DFT results

compound  space group  functional  mass per unit volume [g/cm3]  energy above the convex hull of competing phases [meV/atom]  cohesive energy of the solid [eV atom⁻¹]  D(EF) [per eV per atom]
Ga2Zr  Cmmm  r2SCAN+rVV10  7.29  28  4.65  0.30